First-principles data

Task: estimate the r2SCAN result for CeMnSi2 [No. 63].
Answer: mean Bader effective charge QB of Ce 1.41 e, mean Bader effective charge QB of Mn 0.34 e and mean Bader effective charge QB of Si -0.88 e

Task: estimate the r2SCAN result for In4GaSn [No. 123].
Answer: mean Bader effective charge QB of In 0.07 e, mean Bader effective charge QB of Ga -0.15 e and mean Bader effective charge QB of Sn -0.14 e

Q: What does r2SCAN give for La3Cu2Zn2P4 [No. 164]?
A: The mean Bader effective charge QB of La is 1.49 e, the mean Bader effective charge QB of Cu is -0.25 e, the mean Bader effective charge QB of Zn is 0.60 e and the mean Bader effective charge QB of P is -1.29 e.

Task: estimate the r²SCAN+rVV10 result for Pb2HgCl6 [No. 58].
Answer: mean Bader effective charge QB of Pb 1.35 e, mean Bader effective charge QB of Hg 0.97 e and mean Bader effective charge QB of Cl -0.61 e